First-principles data

crystal	symmetry	case	theory	remark	result
amorphous In-Ga-Zn oxide (In:Ga:Zn = 3:1:1)	-	Ga atom (with a share of the trapped electrons; neighbours O at 1.85, 1.87 and 1.98 Å; nearest metal In at 2.67 Å; 4.91 Å from the defect) at an O vacancy holding one H (charge -1; as H on metal; the missing O was bonded to 3 In and 1 Ga; nearest metals Ga at 1.7 Å, In at 2.4 Å, In at 2.6 Å, In at 2.9 Å and In at 3.4 Å)	LAK ΔSCF on r2SCAN geometries	not checked against measurements; a learned potential made the glass; it may ionize in a larger cell; metals trap two of the electrons, and in HSE06 such forms are almost never as stable as charge +1; includes a lasting rearrangement of the glass; without the cell's charged background, about 0.2 eV higher per unit of positive charge	Ga 2p core-level binding energy shift relative to the Ga average in the defect-free film -0.92 eV
a-InGaZnO4 (cooling rate 3 K/ps)	-	Ga atom (neighbours O at 1.84, 1.85, 1.88 and 1.89 Å; nearest metal Zn at 2.98 Å; 3.36 Å from the defect) at interstitial H (charge +1; as a hydroxyl; nearest metals Zn at 2.3 Å, In at 2.7 Å, In at 2.7 Å, In at 2.8 Å and Zn at 3.0 Å)	LAK ΔSCF on r2SCAN geometries	not checked against measurements; a learned potential made the glass; without the cell's charged background, about 0.2 eV higher per unit of positive charge	Ga 2p core-level binding energy shift relative to the Ga average in the defect-free film -0.02 eV
amorphous In-Ga oxide (In:Ga = 3:1)	-	Ga atom (with a share of the trapped electrons; neighbours O at 1.83, 1.91 and 1.93 Å; nearest metal In at 2.75 Å; 2.83 Å from the defect) at interstitial H (charge -1; as a hydroxyl; nearest metals In at 2.6 Å, Ga at 2.8 Å, Ga at 2.8 Å, In at 2.9 Å and Ga at 3.0 Å)	HSE06 ΔSCF on r2SCAN geometries	not checked against measurements; a learned potential made the glass; it may ionize in a larger cell; metals trap two of the electrons, and in HSE06 such forms are almost never as stable as charge +1; without the cell's charged background, about 0.2 eV higher per unit of positive charge	Ga 2p core-level binding energy shift relative to the Ga average in the defect-free film -0.73 eV
amorphous In-Ga-O with In:Ga = 1:2	-	Ga atom (neighbours O at 1.81, 1.85, 1.89 and 1.92 Å; nearest metal Ga at 3.08 Å; 2.67 Å from the defect) at interstitial H (charge +1; as a hydroxyl; nearest metals Ga at 2.5 Å, Ga at 2.6 Å, In at 2.7 Å, Ga at 2.7 Å and In at 2.9 Å)	LAK ΔSCF on r2SCAN geometries	not checked against measurements; a learned potential made the glass; includes a lasting rearrangement of the glass; without the cell's charged background, about 0.2 eV higher per unit of positive charge	Ga 2p core-level binding energy shift relative to the Ga average in the defect-free film 0.39 eV
beta-Ga2O3	C2/m	Ge on Ga's site next to a vacancy of O, charge +1, on the O site with 3 Ga at 1.84 to 1.94 Å and the Ga site with 4 O at 1.84 to 1.87 Å, atom: Ga with 3 O at 1.84 to 1.87 Å and 1 Ge at 2.58 Å, 1.7 Å from the defect	r2SCAN ΔSCF	such values missed their lab check, which had only other elements	ΔEB(Ga 2p) relative to the same site in the perfect lattice 0.40 eV; Ga 2p XPS chemical shift vs. the mean of all gallium sites in the defect-free crystal 0.44 eV; Ga 2p initial-state CLS vs. the equivalent site in defect-free bulk 0.83 eV; final-state contribution to the Ga 2p core-level shift relative to the same site in the perfect crystal -0.43 eV
amorphous Ga-Zn-O with Ga:Zn = 2:1	-	Ga atom (neighbours O at 1.83, 1.84, 1.86 and 1.92 Å; nearest metal Zn at 2.95 Å; 2.43 Å from the defect) at interstitial H (charge +1; as a hydroxyl; nearest metals Ga at 2.4 Å, Zn at 2.5 Å, Ga at 2.7 Å, Ga at 2.8 Å and Zn at 2.8 Å)	r2SCAN ΔSCF	not checked against measurements; a learned potential made the glass; without the cell's charged background, about 0.2 eV higher per unit of positive charge	Ga 2p core-level binding energy shift relative to the Ga average in the defect-free film 0.61 eV
amorphous Ga-Zn oxide (Ga:Zn = 5:1)	-	Ga atom (neighbours O at 1.94, 1.94, 1.97 and 2.11 Å; H at 1.55 Å; nearest metal Ga at 2.88 Å; 1.55 Å from the defect) at interstitial H (charge -1; as H on metal; nearest metals Ga at 1.6 Å, Ga at 2.4 Å, Ga at 2.9 Å, Ga at 3.0 Å and Zn at 3.1 Å)	r2SCAN ΔSCF	not checked against measurements; a learned potential made the glass; usually not the lowest form at this charge; without the cell's charged background, about 0.2 eV higher per unit of positive charge	Ga 2p core-level binding energy shift relative to the Ga average in the defect-free film -0.28 eV
amorphous In-Ga-Zn-O (In:Ga:Zn = 2:3:1)	-	Ga atom (neighbours O at 1.84, 1.86, 1.89 and 1.95 Å; nearest metal Zn at 2.83 Å), undefected host, quenched structure no. 2	LAK ΔSCF on r2SCAN geometries	not checked against measurements; a learned potential made the glass	Ga 2p core-level binding energy shift relative to the Ga average in the defect-free film 0.48 eV
amorphous In-Ga-Zn oxide (In:Ga:Zn = 1:3:2)	-	nearest metal to an H on metal at interstitial H (charge -1)	LAK ΔSCF on r2SCAN geometries	not checked against measurements; a learned potential made the glass; without the cell's charged background, about 0.2 eV higher per unit of positive charge; some sites include a lasting rearrangement of the glass; most sites probably have a lower form	Ga 2p core-level shift (CLS) averaged over 6 Ga sites and referenced to the mean Ga binding energy in the defect-free film -0.30 eV; Ga 2p BE shift vs. the defect-free film's Ga mean (lowest of 6 Ga sites) -0.74 eV; Ga 2p chemical shift with respect to the average Ga 2p binding energy in the defect-free film, highest of 6 sites where that atom is gallium 0.08 eV; Ga 2p core-level binding energy shift relative to the Ga average in the defect-free film, averaged over the 3 sites bonded to 3 O and 1 H -0.39 eV; Ga 2p core-level binding energy shift relative to the Ga average in the defect-free film, averaged over the 3 sites bonded to 4 O and 1 H -0.21 eV; In 3d core-level shift (CLS) averaged over 4 In sites and referenced to the mean In binding energy in the defect-free film -0.09 eV
wurtzite gallium mononitride	-	interstitial Li, charge +1, atom: Ga with 4 N at 1.89 to 2.01 Å and 1 Li at 2.32 Å, 2.3 Å from the defect	PBEsol ΔSCF on r2SCAN geometries	such values missed their lab check, which had only other elements	Ga 2p core-level binding energy shift from the defect-free crystal 0.62 eV
amorphous In-Ga-Zn-O (In:Ga:Zn = 2:1:1)	-	Ga atom (with a share of the trapped electrons; neighbours O at 1.82, 1.90 and 1.95 Å; nearest metal In at 2.71 Å; 1.67 Å from the defect) at an O vacancy (charge 0; the missing O was bonded to 1 In and 2 Ga; nearest metals In at 1.5 Å, Ga at 1.7 Å, Ga at 2.8 Å, Zn at 3.2 Å and Zn at 3.3 Å)	HSE06 ΔSCF on r2SCAN geometries	not checked against measurements; a learned potential made the glass	Ga 2p core-level binding energy shift relative to the Ga average in the defect-free film -0.33 eV
zincblende gallium monoarsenide	F-43m	complex of an As monovacancy and a Ga monovacancy, charge 0, atom: Ga with 3 As at 2.39 to 2.40 Å, 3.0 Å from the defect	PBEsol ΔSCF on r2SCAN geometries	such values missed their lab check, which had only other elements; one k-point can split like atoms by about 0.3 eV; less sure, as charge may have moved towards the hole	Ga 2p core-level binding energy shift from the defect-free crystal 0.57 eV
amorphous In-Ga-Zn-O (In:Ga:Zn = 2:2:1)	-	Ga atom (with a share of the trapped electrons; neighbours O at 1.85, 1.87 and 1.91 Å; nearest metal In at 2.69 Å; 5.87 Å from the defect) at interstitial H (charge -1; as a hydroxyl; nearest metals Zn at 2.5 Å, In at 2.6 Å, In at 2.6 Å, Zn at 2.9 Å and Ga at 3.0 Å)	LAK ΔSCF on r2SCAN geometries	not checked against measurements; a learned potential made the glass; metals trap two of the electrons, and in HSE06 such forms are almost never as stable as charge +1; includes a lasting rearrangement of the glass; without the cell's charged background, about 0.2 eV higher per unit of positive charge	Ga 2p core-level binding energy shift relative to the Ga average in the defect-free film -0.86 eV
CuAu-I ordered GaInAs2	-	Hf atom occupying a Ga lattice site, In and Ga in alternate (001) planes (the real alloy is mostly random), charge +1, atom: Ga with 4 As at 2.46 to 2.50 Å, 4.2 Å from the defect	r2SCAN ΔSCF	such values missed their lab check, which had only other elements; one k-point can split like atoms by about 0.3 eV	Ga 2p core-level binding energy shift from the defect-free crystal 0.24 eV; initial-state contribution to the Ga 2p core-level shift relative to the perfect crystal 0.24 eV; final-state relaxation contribution to the Ga 2p BE shift from the perfect-lattice value 0.00 eV
amorphous In-Ga-Zn-O (In:Ga:Zn = 1:4:1)	-	Ga atom (neighbours O at 1.93, 1.97, 1.98, 2.02 and 2.34 Å; H at 1.62 Å; nearest metal Ga at 2.83 Å; 1.62 Å from the defect) at interstitial H (charge -1; as H on metal; nearest metals Ga at 1.6 Å, Ga at 2.2 Å, Ga at 3.2 Å, Ga at 3.3 Å and In at 3.4 Å)	LAK ΔSCF on r2SCAN geometries	not checked against measurements; a learned potential made the glass; usually not the lowest form at this charge; includes a lasting rearrangement of the glass; without the cell's charged background, about 0.2 eV higher per unit of positive charge	Ga 2p core-level binding energy shift relative to the Ga average in the defect-free film -0.67 eV
pseudomorphic Al0.25Ga0.75N/GaN(0001)	-	Ga atom (bonded to 4 N at 1.95 to 1.97 Å; 4.9 Å from the defect's centre; 1.0 Å into the Al0.25Ga0.75N from the interface at the N face (000-1) of GaN) at interstitial H (charge -1; 0.3 Å into the Al0.25Ga0.75N from the interface at the N face (000-1) of GaN) in a stack	PBEsol ΔSCF on HSE06 geometries	atoms' shifts narrowly missed their lab check; one small model of the interface; the alloy is an ordered stand-in; includes this model's interface dipole	Ga 2p CLS vs. the mean BE in the defect-free GaN interior -0.25 eV; Ga 2p initial-state shift with respect to the average binding energy in the interior of the GaN without the defect -0.28 eV; contribution of final-state effects to the gallium 2p XPS peak shift from the mean position inside the GaN without the defect 0.03 eV
amorphous Ga-Zn-O with Ga:Zn = 1:1	-	random atom, pristine	r2SCAN ΔSCF	not checked against measurements; a learned potential made the glass	mean shift in Ga 2p core-electron binding energy (ΔCEBE) across 4 sites, measured from the gallium average in the defect-free film -0.04 eV; lowest Ga 2p core-level shift among 4 sites, relative to the mean Ga 2p binding energy of the defect-free film -0.38 eV; ΔBE(Ga 2p) relative to the Ga mean in the defect-free film (max of 4 sites) 0.30 eV; 1-standard-deviation spread of the Ga 2p XPS chemical shift over 4 sites 0.29 eV; mean shift in O 1s core-electron binding energy (ΔCEBE) across 16 sites, measured from the oxygen average in the defect-free film -0.15 eV; lowest O 1s core-level shift among 16 sites, relative to the mean O 1s binding energy of the defect-free film -0.54 eV
amorphous HfO2 on amorphous InGa3Zn2O8	-	Ga atom (bonded to 5 O at 1.89 to 2.03 Å; 2.1 Å from the defect's centre; 2.5 Å into the amorphous InGa3Zn2O8 from the interface) at an O vacancy (charge 0; 2.5 Å into the amorphous InGa3Zn2O8 from the interface) in a stack	r2SCAN ΔSCF on HSE06 geometries	atoms' shifts narrowly missed their lab check; one small model of the interface	Ga 2p core-electron binding energy shift (ΔCEBE), zeroed at the interior average of the amorphous InGa3Zn2O8 film without the defect -0.40 eV
Al2O3 on Al0.25Ga0.75N(0001)	-	Ga atom (bonded to 3 N at 1.87 Å; 2.4 Å from the defect's centre; 5.9 Å into the Al0.25Ga0.75N from the interface at the Ga face (0001) of Al0.25Ga0.75N) at an N vacancy (charge +3; 6.1 Å into the Al0.25Ga0.75N from the interface at the N face (000-1) of Al0.25Ga0.75N) in a stack	r2SCAN ΔSCF on HSE06 geometries	atoms' shifts narrowly missed their lab check; one small model of the interface; the glass has partly ordered	Ga 2p CLS vs. the mean BE in the defect-free Al0.25Ga0.75N interior 1.94 eV
a-Al2O3 on a-In3GaZn2O8	-	Ga atom (bonded to 4 O at 1.81 to 1.90 Å; 4.3 Å into the amorphous In3GaZn2O8 from the interface) in a stack	HSE06 ΔSCF	atoms' shifts narrowly missed their lab check; one small model of the interface	Ga 2p BE shift (reference: mean peak position inside the amorphous In3GaZn2O8 film) 0.21 eV
amorphous In-Ga-Zn-O (In:Ga:Zn = 10:1:1)	-	Ga atom (neighbours O at 1.79, 1.84 and 1.85 Å; H at 1.63 Å; nearest metal In at 3.11 Å; 1.63 Å from the defect) at an O vacancy holding one H (charge +1; as H on metal; the missing O was bonded to 2 In and 1 Ga; nearest metals Ga at 2.0 Å, In at 2.4 Å, In at 2.7 Å, In at 3.1 Å and In at 3.3 Å)	r2SCAN ΔSCF	not checked against measurements; a learned potential made the glass; without the cell's charged background, about 0.2 eV higher per unit of positive charge	Ga 2p core-level binding energy shift relative to the Ga average in the defect-free film 0.07 eV
amorphous In-Ga-Zn-O (In:Ga:Zn = 1:3:6)	-	nearest metal to an H on metal at interstitial H (charge -1)	r2SCAN ΔSCF	not checked against measurements; a learned potential made the glass; without the cell's charged background, about 0.2 eV higher per unit of positive charge; some sites include a lasting rearrangement of the glass; most sites probably have a lower form	Ga 2p core-level shift (CLS) averaged over 7 Ga sites and referenced to the mean Ga binding energy in the defect-free film -0.18 eV; Ga 2p BE shift vs. the defect-free film's Ga mean (lowest of 7 Ga sites) -0.49 eV; Ga 2p chemical shift with respect to the average Ga 2p binding energy in the defect-free film, highest of 7 sites where that atom is gallium 0.19 eV; Zn 2p core-level shift (CLS) averaged over 9 Zn sites and referenced to the mean Zn binding energy in the defect-free film 0.12 eV; Zn 2p BE shift vs. the defect-free film's Zn mean (lowest of 9 Zn sites) -0.22 eV; Zn 2p chemical shift with respect to the average Zn 2p binding energy in the defect-free film, highest of 9 sites where that atom is zinc 0.68 eV